Simulation summary

## LuOs$_3$B$_2$ (P6/mmm, hexagonal), aluminum substituting for boron, sublattice concentration 1/12
DFT-PBEsol results
near-Fermi-level density of states (DOS, window half-width ≈ 0.4 eV): 0.617 states/eV per atom